Computed values

formula & space group & system & measured & method & result \\
\hline
tantalum molybdenum nitride (TaMoN2) & No. 164 & - & - & PBE & density of states within about 0.2 eV of the Fermi energy 0.397 states/eV per atom; average v_F 6.105 10⁵ m/s \\
MgZn2S3 & R3m & (11-20) surface, 7.7 Å film & - & r²SCAN+rVV10 & conduction band minimum below the vacuum level 3.10 eV \\
tetragonal GeO2(110) slab & - & 15.6 Å thick & - & r²SCAN+rVV10 & conduction band minimum below the vacuum level 6.03 eV \\
ordered Ge0.25Si0.75O2 & No. 5 & Ga incorporated on the Si sublattice (site 2 of 2), substituted fraction x = 1/6 & - & SevenNet-l3i5 (machine-learned potential) & energy of substitution 5.36 eV \\
bronze-phase O2Ti(110) slab & - & 3.6 Å thick & O2Ti (phase not stated): electron affinity 4.8 eV (single crystal, (110) face, derived from measured work function minus bulk Fermi level depth, UPS and conductivity) & PBE & conduction band minimum below the vacuum level 4.15 eV \\
ordered W0.75Mo0.25S2 & No. 25 & Br incorporated on the S sublattice (site 2 of 4), substituted fraction x = 1/16 & - & PBE+D3(BJ) & energy of substitution 1.93 eV \\
intermetallic Fe3Co2Ni(010) slab & No. 65 & 5.8 Å thick & - & MEAM (force field) & surface formation energy 2.28 J m-2 \\
HgSTeZn & No. 160 & Li incorporated on the Hg sublattice, substituted fraction x = 1/7 & - & r2SCAN & lattice parameter a 4.222 Å; unit-cell edge length c 20.79 Å; mean dopant-site bond length (CN = 4) 2.546 Å; ΔV_atom/V_atom -1.762 % \\
orthorhombic P2W(010) slab & - & 22.4 Å thick & - & PET-MAD-S 1.6 (machine-learned potential) & surface formation energy 1.38 J m-2 \\
Mg2SSe & R3m & - & - & PBE & calculated E_gap 2.59 eV \\
O1-NiO2 & - & nanosheet, 2 monolayers & - & rev-vdW-DF2 & conduction band minimum below the vacuum level 7.28 eV \\
CoIrNi5PdSi8 & No. 6 & - & - & LAK & density of states within about 0.4 eV of the Fermi energy 0.262 states/eV per atom \\
monoclinic AlNbO4(001) slab & No. 12 & 6.2 Å thick & - & PET-OMat-S (machine-learned potential) & surface formation energy 0.66 J m-2 \\
IPZn2 & No. 160 & nanosheet, 1L nanosheet & - & PBE+D3(BJ) & average distance from each atom to its closest neighbor 2.408 Å; out-of-plane distance between the outermost atoms 3.809 Å; lattice parameter a 4.045 Å \\
intermetallic LiCaMg2 & No. 123 & - & - & PBE & formation energy -0.06 eV/atom \\
intermetallic RhCoNiAl3 & No. 71 & - & - & PBEsol & density of states within about 0.4 eV of the Fermi energy 0.515 states/eV per atom; spin polarization near E_F 3.64 %; highest spin moment of any atom 0.472 μ_B \\
zirconium tin sulfide (ZrSn2S6) & No. 12 & nanosheet, 1L nanosheet & - & r²SCAN+D3(BJ) & formation energy -0.89 eV/atom \\
ordered Mg0.5Zn0.5O(11-20) slab & No. 156 & 4.9 Å thick & - & BLYP & ionization potential (IP) 5.49 eV \\
GaP & R-3m & neutral Li interstitial, 28-atom cell & GaP (phase not stated): band gap 2.26 eV (indirect, p-type) & LDA & calculated widest DOS gap near the Fermi level E_F 0.589 eV; calculated ε(lowest unoccupied) − ε(highest occupied) 0.000 eV \\
PdPtS2Se2(001) slab & No. 14 & 8.4 Å thick & - & HSE06@PBE & conduction band minimum below the vacuum level 4.68 eV \\
zinc-blende BiIn(110) slab & - & 9.7 Å thick & - & WC & surface formation energy 0.34 J m-2 \\
magnesium cadmium zinc oxide (Mg2CdZnO4) & No. 38 & - & - & MACE-MPA-0 (machine-learned potential) & compression modulus 94 GPa \\
InGaNAs & R3m & (11-20) surface, 7.4 Å film & - & r²SCAN+D3(BJ) & conduction band minimum below the vacuum level 4.51 eV \\
intermetallic TiNbCu2(100) slab & No. 10 & 9.6 Å thick & - & PBEsol & electron work function 3.88 eV \\